[r2SCAN+rVV10] isolated Ta adatom on Al(111) under 1.5% biaxial tensile strain: distance to the nearest Al atom (at the easiest hop's saddle) = 2.47 Å, height above the clean surface's outermost atom (at the easiest hop's saddle) = 1.70 Å, magnitude of its Hirshfeld spin moment (at the easiest hop's saddle) = 1.20 μB